[r2SCAN] Fe3Ga2 intermetallic in C2/m, #12: G = 65 GPa, Young's modulus E = 165 GPa
[PBEsol] CuAu8As in P-31m: formation energy per atom = 0.12 eV per atom
[r2SCAN] Mn5GaB2 in I4/mcm: volume per atom = 10.8 Å³/atom
[r2SCAN] GaGeVO5 (010) surface in Pnma, #62: surface formation energy = 0.81 J/m^2
[r2SCAN] calcium oxide (CaO2) in Immm, #71, non-spin-polarized: volume per atom = 12.7 Å³/atom
[r²SCAN+rVV10] Rb2Hf3Te7 in P63/m: total magnetic moment per atom = 0.00 μB/atom
[r²SCAN+rVV10] silver zinc aluminum telluride (AgZnAlTe3) in Cm, #8: bulk modulus = 50 GPa
[revTPSS] AlGa2Ni4Si4P in P-42m, #111: ρ = 5.60 g/cm3, Fermi-level density of states = 0.25 per eV per atom